Calculated properties

* K3US4 [No. 13]: r2SCAN+rVV10 shifted to the HSE06 gap refractive index for 589 nm light polarised parallel to the a-axis 2.11, refractive index nb at 589 nm 2.20, refractive index along c* at a wavelength of 589 nm 2.26
* LiHoS2 [No. 166]: r2SCAN shifted to the HSE06 gap ordinary refractive index at 589 nm 2.46, index of refraction along c at a wavelength of 589 nm 2.35
* PtSe [P42/m]: r2SCAN shifted to the HSE06 gap ordinary refractive index at 589 nm 4.79, index of refraction along c at a wavelength of 589 nm 5.26
* C22H34Cu2I2O4S4 [No. 12]: r2SCAN+rVV10 shifted to the HSE06 gap n (λ = 589 nm, E at 6° to a) 1.80, refractive index nb at 589 nm 1.86, refractive index at 589 nm nearly normal to the ab plane 1.92